* Pt12Pd3Ga (space group P4/mmm), neutral Pd-on-Pt antisite (site 3 of 5), 32-atom cell, from the pure elements: r2SCAN E_form -0.01 eV
* orthorhombic Fr2MgS2 (space group No. 72), Mg(i)^{0} center, supercell size: 30 atoms: r²SCAN0 (remark: doubtful) calculated maximum bandgap in the neighbourhood of the Fermi energy 2.295 eV
* Sr5Ag2Zn (space group Fmmm), K substituting for Sr (9-fold site), 1 in 20: SevenNet-0 (machine-learned potential) substitutional energy 0.55 eV
* LiMnF4 (space group P21/c), (010) surface, 9.3 Å film: LDA+U E_vac − E_CBM 6.11 eV
* hexagonal BaPd6Sb4 (space group No. 187), Sb(Pd)^{0} center (6-fold site), 33-atom simulation cell, with respect to the elemental phases: r2SCAN E_form 1.56 eV
* monoclinic Se4TiZr (space group No. 10): OFR2 near-Fermi-level density of states (DOS, window half-width ≈ 0.4 eV) 0.236 states/eV per atom
* (100)-oriented tetragonal Rh5TiZn2 surface (space group No. 139), 3.9 Å thick layer: LDA (remark: doubtful: it includes the strain energy of another functional's geometry) E_surf 2.78 J/m^2
* tetragonal Ni3RuSi4Y2 (space group No. 115), Mn(Ni) center (4-fold site), 1/12 substitution: r2SCAN near-Fermi-level density of states (DOS, window half-width ≈ 0.4 eV) 0.386 states/eV per atom, DOS spin polarization near E_F -4.82 %, M_tot per cell 2.599 μB, maximum site-projected spin moment 3.026 μB